The ligand transfer Cl* + SiI(CH3)3 → I* + SiCl(CH3)3, which hands I to a top Cu atom (originally bonded to 3 Cl) on (110) facet of CuCl (1.60 nm² slab cell) was studied in RPBE//r²SCAN+rVV10 (remark: not checked against measurements; the whole slab distorted, so it may not be the real surface), where its adsorption energy before reaction (negative if bound) equals 0.30 eV, its reaction energy (from the separated reactants to the separated products) equals -0.21 eV, its reaction energy (from the separated reactants to the adsorbed products, before desorption) equals 0.41 eV, its desorption energy of the gaseous product equals -0.62 eV and its reaction energy (from the separated reactants to the separated products, in the surface's lowest form found) equals -0.59 eV. Within DFT (r2SCAN), the hydrogen interstitial paired with an oxygen self-interstitial in monoclinic hafnia (total magnetic moment 1 μB for q = -2 and 0 μB for q = -3, metastable configuration at q = -3) (remark: one charge is never the lowest (negative U); the pair isn't bound at some charges; such energies were too low in their lab check) is found to have a vertical photoionization energy (electron release from charge -3) of 4.07 eV. a CuInP2S6-type monolayer of CuSbP2Se6 (relaxed from a polar start, dipole pointing up) was studied in r²SCAN+rVV10 (remark: not checked against measurements; another form is lower than the polar one), where its shortest Sb-Se distance (Sb with 6 neighbors) equals 2.83 Å, its longest Sb-Se distance (Sb with 6 neighbors) equals 2.96 Å and its Cu-Se distance (Cu with 3 neighbors) equals 2.35 Å. HfO2:Er (Pca2₁, 6.25% cation-site substitution, 1.56% of O sites vacant for charge balance) ((111) film, in-plane biaxial strain -2%, a single quasi-random Hf30Er2O63 configuration, best (lowest) unconstrained path found for reversing P in 32 f.u.) was studied in r²SCAN+rVV10 (remark: 4f levels left out), where its volume per cation site (at the transition state) equals 33.00 Å³ and its calculated band gap (at the transition state) equals 3.67 eV. Within DFT (r2SCAN), sodium impurity at the CSL Σ5 (310)[001] symmetric tilt boundary in fcc copper (solute coverage of one atom per 0.81 nm²) (remark: only its sign was checked against measurements) is found to have a Rice-Wang change in the work of separation per solute atom (negative if embrittling) (solute left where the cleavage finds it) of -0.92 eV and a change in the work of separation per area (solute left where the cleavage finds it) of -0.18 J/m². Within DFT (r2SCAN), ZnTe (F-43m) with N on 3.12% of the Te sites (5.6×10²⁰ cm⁻³) (periodic array of neutral dopants, at the undoped r2SCAN+rVV10 lattice, no spin-orbit coupling) (remark: not checked against measurements) is found to have a shift on doping of the lowest level into which the conduction band edge splits of -0.458 eV, a spectral weight of the lowest level into which the conduction band edge splits of 58 %, a shift on doping of the second-lowest level into which the conduction band edge splits of 0.257 eV and a spectral weight of the second-lowest level into which the conduction band edge splits of 34 %. Within r²SCAN on HSE06 geometries, cadmium incorporated on the zirconium sublattice in monoclinic zirconium dioxide (P21/c) (charge -1, spin 1/2, about C1 symmetry, nucleus: Zr with 7 O at 2.10 to 2.17 Å, 2.1 Å from the atom with the most spin) (remark: this charge is never the stable one) is found to have a quadrupole coupling eQVzz/h of ⁹¹Zr of -36.5 MHz and a net spin on the atom (in its Voronoi cell) of -0.017 electrons. the sublimation Ti2(C8H14NO2)2(OiPr)6(s) → Ti2(C8H14NO2)2(OiPr)6(g) (C8H14NO2 has SMILES COCCN=C(C)C=C(C)[O-]) (1-formula-unit primitive cell of a hypothetical P-1 molecular crystal, packed as in the analogous Zr compound) was studied in rev-vdW-DF2 (remark: this method missed its lab check on differences between like compounds; this functional's sublimation energies depend on the pseudopotentials), where its static sublimation energy (no vibrations) equals 190.7 kJ/mol, its sublimation enthalpy at 298 K equals 188.6 kJ/mol, its energy to separate the crystal into unrelaxed molecules equals 215.0 kJ/mol and its energy change of a free molecule on relaxing from its shape in the crystal equals -24.3 kJ/mol. Within collision-limit rate theory on ωB97M-V//ωB97X-D3(BJ), the gas-phase protolysis Co(acac)2 + CH3OH → Co(CH3O)(acac) + Hacac (Hacac: acetylacetone (enol), acac: acetylacetonate) (remark: this method missed its lab check on rates; no saddle was found, and the real rate may be far lower) is found to have a log10 of an upper bound on the rate constant in cm³ molecule⁻¹ s⁻¹ (100 °C, high-pressure limit) of -24.4, a log10 of an upper bound on the rate constant in cm³ molecule⁻¹ s⁻¹ (200 °C, high-pressure limit) of -20.7, a log10 of an upper bound on the rate constant in cm³ molecule⁻¹ s⁻¹ (300 °C, high-pressure limit) of -18.3 and a log10 of an upper bound on the rate constant in cm³ molecule⁻¹ s⁻¹ (400 °C, high-pressure limit) of -16.7. Zn_5/ZnO(10-10) (wurtzite, bare surface) (lowest in energy among the heaped or upright isomers) was studied in r²SCAN+rVV10, where its shortest Zn-Zn distance within the cluster equals 2.40 Å, its shortest distance to a surface O atom equals 1.97 Å, its net Bader charge on the cluster equals 1.03 e, its net Hirshfeld spin moment on the cluster equals 0.0 μB and its adhesion energy against the free cluster frozen in this shape (positive if bound) equals 4.22 eV. Within hybrid DFT (HSE06), hafnium incorporated on the germanium sublattice paired with the hydrogen interstitial in alpha-quartz germania (P3121) (charge 0, spin 1/2, about C1 symmetry, nucleus: O with 2 Ge at 1.73 to 1.78 Å, 1.78 Å from the atom with the most spin) (remark: this charge is never the stable one) is found to have an isotropic ¹⁷O hyperfine coupling a of -38.7 MHz, an axial ¹⁷O hyperfine coupling b (A∥ = a + 2b) of -4.02 MHz, a quadrupole coupling eQVzz/h of ¹⁷O of -7.86 MHz, a field-gradient asymmetry η of 0.46, a net spin on the atom (in its Voronoi cell) of 0.026 electrons and a net s spin on the atom (in its PAW sphere) of 0.004 electrons. The palladium interstitial in ordered In0.5Al0.5P (P-4m2) was studied in r²SCAN with HSE06 band edges (remark: a lower state may be missing; such peaks were too low in GaN), where its emission peak if radiative (electron capture at charge +1) equals 1.72 eV.